MACE-MPA-0 (machine-learned potential) predicts that Rb2CuBr3Cl (Amm2, #38) (remark: not the ground state) has a Hill-averaged shear modulus GH of 5.79 GPa, a Young's modulus E in the Hill approximation of 14.22 GPa, a Poisson's ratio from the Hill-averaged bulk and shear moduli of 0.229, a longitudinal sound speed in the polycrystalline material of 2.310 km/s, a vt (polycrystal) of 1.371 km/s and an elastic-constant Debye temperature TD of 133.0 K.
DFT-PBEsol gives Cu2MgSnS2Se2 (C2, #5) a Hill-averaged shear modulus GH of 22.31 GPa, a Young's modulus E in the Hill approximation of 60.21 GPa, a Poisson's ratio from the Hill-averaged bulk and shear moduli of 0.350, a longitudinal sound speed in the polycrystalline material of 4.542 km/s, a vt (polycrystal) of 2.184 km/s and an elastic-constant Debye temperature TD of 261.5 K.
PET-OMAD-S (machine-learned potential) predicts that YWO4 (Cmmm, #65) has a Hill-averaged shear modulus GH of 63.60 GPa, a Young's modulus E in the Hill approximation of 171.3 GPa, a Poisson's ratio from the Hill-averaged bulk and shear moduli of 0.347, a longitudinal sound speed in the polycrystalline material of 6.115 km/s, a vt (polycrystal) of 2.962 km/s and an elastic-constant Debye temperature TD of 423.0 K.
SevenNet-l3i5 (machine-learned potential) gives Ti4InN2S (P-6m2, #187) a Hill-averaged shear modulus GH of 71.94 GPa, a Young's modulus E in the Hill approximation of 188.7 GPa, a c11 of 278.1 GPa, a c12 of 114.5 GPa, a c13 of 113.3 GPa and a c33 of 264.6 GPa.
DFT-PBEsol predicts that Cd3Zn3S2Te4 (P3m1, #156) has a Hill-averaged shear modulus GH of 17.19 GPa, a Young's modulus E in the Hill approximation of 46.21 GPa, a c11 of 70.36 GPa, a c12 of 38.63 GPa, a c13 of 33.48 GPa and a c33 of 94.87 GPa.
MACE-MPA-0 (machine-learned potential) gives Mg3HgO4 (Imm2) (remark: doubtful: the cell is unstable against strain in DFT) a Hill-averaged shear modulus GH of 26.49 GPa, a Young's modulus E in the Hill approximation of 73.07 GPa, a Poisson's ratio from the Hill-averaged bulk and shear moduli of 0.379, a longitudinal sound speed in the polycrystalline material of 4.999 km/s, a vt (polycrystal) of 2.206 km/s and an elastic-constant Debye temperature TD of 316.4 K.
MACE-MPA-0 (machine-learned potential) predicts that Li2TlAsO4 (I-42m) has a Hill-averaged shear modulus GH of 14.22 GPa, a Young's modulus E in the Hill approximation of 39.17 GPa, a c11 of 83.31 GPa, a c12 of 55.75 GPa, a c13 of 36.36 GPa and a c33 of 67.16 GPa.
PET-OMAD-S (machine-learned potential) gives NaAgTe (P4/nmm, #129) a Hill-averaged shear modulus GH of 11.84 GPa, a Young's modulus E in the Hill approximation of 31.35 GPa, a c11 of 57.06 GPa, a c12 of 7.79 GPa, a c13 of 22.98 GPa and a c33 of 46.37 GPa.
PET-OMat-S (machine-learned potential) gives MoV2N (C2/m, #12) a Hill-averaged shear modulus GH of 102.4 GPa, a Young's modulus E in the Hill approximation of 268.2 GPa, a Poisson's ratio from the Hill-averaged bulk and shear moduli of 0.310, a longitudinal sound speed in the polycrystalline material of 7.093 km/s, a vt (polycrystal) of 3.725 km/s and an elastic-constant Debye temperature TD of 543.0 K.
DFT-PBEsol gives Mg2Hg3SeTe4 (R3m) a Hill-averaged shear modulus GH of 12.24 GPa, a Young's modulus E in the Hill approximation of 33.36 GPa, a c11 of 61.77 GPa, a c12 of 33.08 GPa, a c13 of 27.78 GPa and a c33 of 62.70 GPa.
PET-OMat-S (machine-learned potential) gives MgZnSn2As4 (Pc, #7) a Hill-averaged shear modulus GH of 24.86 GPa, a Young's modulus E in the Hill approximation of 63.62 GPa, a Poisson's ratio from the Hill-averaged bulk and shear moduli of 0.280, a longitudinal sound speed in the polycrystalline material of 4.146 km/s, a vt (polycrystal) of 2.293 km/s and an elastic-constant Debye temperature TD of 251.9 K.
PET-OMAD-S (machine-learned potential) predicts that Hf2Ta3NbC4 (C2, #5) has a Hill-averaged shear modulus GH of 142.5 GPa, a Young's modulus E in the Hill approximation of 349.9 GPa, a maximum zone-centre vibrational frequency of the computational cell of 686.1 1/cm, an energy relative to the composition-weighted average of HfNb2C2 and HfTa2C2 in their Immm forms of -1.860 meV per atom, a Poisson's ratio from the Hill-averaged bulk and shear moduli of 0.228 and a longitudinal sound speed in the polycrystalline material of 5.609 km/s.